[DFT-PBEsol] ferroelectric lithium metatantalate, neutral Li vacancy defect, supercell size: 40 atoms, reference: pure elements: formation enthalpy = 5.14 eV
[DFT-PBE] Zr2GeSi3N8 (Pm): Ge–neighbour distance averaged over the 4 closest atoms = 1.857 Å, Zr–neighbour distance averaged over the 4 closest atoms = 2.068 Å
[DFT-PBEsol] Ga2AlPAs2 (010) (Imm2), thickness t = 17.8 Å: E_vac − E_CBM = 4.35 eV
[DFT-r2SCAN] L10 MnGa (110), thickness t = 7.7 Å (remark: doubtful: it includes the strain energy of another functional's geometry): surface energy σ = 1.25 J/m^2
[DFT-PBEsol] CsCl-type AlRu, Ag atom occupying a Ru lattice site, 1 of 16 replaced: unit-cell parameter a = 2.988 Å, mean dopant–neighbour distance over the 8 closest atoms = 2.671 Å, ΔV/V (per-atom volumes) = 0.785 %
[WC] barium zirconium trisulfide (11-20) (P3m1), thickness t = 8.9 Å: ionization potential = 4.38 eV
[DFT-PBE] MgZnO2 (C2/m): minimum interatomic distance = 2.124 Å
[SevenNet-0 (machine-learned potential)] BiSbScFeO6 (R3): Debye temperature from elastic constants = 302.8 K